Simulation summary

At the r²SCAN+SOC level, Fe2RuCrP4 (Pm) shows a calculated E_gap of 0.00 eV.
According to PBEsol+DMFT, Sn6AuNi (R-3) has a calculated E_gap of 0.00 eV.
According to Hartree-Fock, Kr (Fm-3m) has a calculated E_gap of 15.44 eV. When Kr (solid, Fm-3m) is measured, the band gap is 11.62 eV (4.2 K, exciton absorption series limit).
According to rMS-RPBEl, Bi2SrO4 (C2/m) (-3% biaxial strain in the (100) plane, other dimensions held) has a calculated E_gap of 2.93 eV.
At the PBEsol level, Bi2AlGa (Aem2) shows a calculated E_gap of 0.00 eV.
At the HSE06+D3(BJ) level, Ti3S4Te2 (P3m1) (on the lattice of Hf3S4Te2) shows a calculated E_gap of 0.00 eV.
According to HSE06, BaAlSiF (P4/nmm) has a calculated E_gap of 0.00 eV.
At the TASK level, Cu2Ni3Co3Nb4 (Pm) shows a calculated E_gap of 0.00 eV.
At the r²SCAN+D3(BJ)-ATM level, SC16 GaAs (+2.4% biaxial strain in the (001) plane) shows a calculated E_gap of 0.00 eV. When unstrained GaAs (cubic, F-43m) is measured, the band gap is 1.42 eV (direct).
At the PBEsol+SOC level, Ta5Mn4Ni (P4/mmm) shows a calculated E_gap of 0.00 eV.
At the PBEsol+DMFT level, FeRuSr2O6 (C2/m) (+0.5% uniaxial strain along [100]) shows a calculated E_gap of 0.84 eV.
At the GLLB-SC level, TaLiO3 (Pnma) (at 3 GPa) shows a calculated E_gap of 5.30 eV. As measured, TaLiO3 (R3c) at ambient pressure has a band gap of 4.7 eV.
At the HSE06 level, CaSe2 (Pnnm) shows a calculated E_gap of 2.57 eV.
At the HISS level, FeCeGe2 (Cmcm) (on the lattice of CeFeSi2) shows a calculated E_gap of 0.00 eV.
According to revTPSS, SiI3At (Pmn21) (at 4 GPa) has a calculated E_gap of 1.52 eV.
According to rVV10, CS2 (Cmce) (+4.5% biaxial strain in the (010) plane, other dimensions held) has a calculated E_gap of 2.92 eV.
According to r²SCAN50, PbHgSe2 (P-4m2) has a calculated E_gap of 3.09 eV.
According to HSE06, SrBaNa2B2O6 (C2/m) (C2/m order with 40% unlike pairs) has a calculated E_gap of 5.47 eV.
At the M06-SX level, PI5 (P4/nmm) (at 2 GPa) shows a calculated E_gap of 0.00 eV.
According to rev-vdW-DF2, Zr3S3Se2Te (P3m1) (-1.6% biaxial strain in the (0001) plane) has a calculated E_gap of 0.00 eV.
At the HSE06 level, Al5PtAgRh (P3m1) shows a calculated E_gap of 0.00 eV.
At the HSE06 level, CrAsS4 (C2/m) (started as C2) shows a calculated E_gap of 1.43 eV.
At the evGW0@r²SCAN level, Ga6InAs7 (R3m) (-2.4% biaxial strain in the (0001) plane) shows a calculated E_gap of 1.20 eV.
At the HSEsol level, HgZnMg4As4 (P3m1) shows a calculated E_gap of 0.57 eV.
At the r²SCAN+D3(BJ) level, TiNaSe4 (P21/c) (+3% biaxial strain in the (010) plane, other dimensions held) shows a calculated E_gap of 1.21 eV.
At the PBEsol level, Sn2FeZr4Hf2 (Amm2) shows a calculated E_gap of 0.00 eV.
At the PBEsol level, Cu5Co4 (I4/mmm) (on the lattice of Pd4Cu5) shows a calculated E_gap of 0.00 eV.
According to r2SCAN, Sr2TeSe2 (I4/mmm) has a calculated E_gap of 1.00 eV.
According to r2SCAN, TaMo8 (I4/mmm) (at 1.5 GPa) has a calculated E_gap of 0.00 eV.
According to r2SCAN, Sn2Zn2CaBa (Imm2) (at 2 GPa) has a calculated E_gap of 0.00 eV.
At the HSE06 level, Ag2Al (I4/mmm) shows a calculated E_gap of 0.00 eV.
According to GW (G0W0@PBEsol), L10 IrNb (+2% uniaxial strain along [001]) has a calculated E_gap of 0.00 eV. Measurements on unstrained IrNb (phase not stated) find a band gap of 0 eV (a metal, no gap).